Calculated properties

formula; space group; system; theory; result
Li₈Cu₃ZnGe₄; P-43m; (111) face; r2SCAN+rVV10; surface energy 0.95 J/m²
SrMg₂Cd₃; P6/mmm; -; r2SCAN; net spin moment 0.00 μ_B/atom